First-principles data

HSE06 predicts that Cd2CaAs2 (P-3m1, No. 164) has a calculated energy band gap of 1.15 eV.